Computed values

CdSbO2F in P21/m | r2SCAN | electron effective mass: 1.15 mₑ
Rb2KNbO4 in I-42m, No. 121 | SevenNet-l3i5+D3(BJ) (machine-learned potential) | G_VRH: 8.99 GPa | E_VRH: 24.82 GPa | elastic constant C11: 41.82 GPa | elastic constant C12: 28.79 GPa | elastic constant C13: 29.54 GPa | elastic constant C33: 56.56 GPa
FeNi7 in Fm-3m, No. 225, on the lattice of FePd7 | HSE06 | magnetic moment: 1.29 μB per atom
TaNbTiN3 in Amm2, No. 38 | vdW-DF-cx (remark: doubtful: it includes the strain energy of another functional's geometry) | heat of formation: -1.66 eV per atom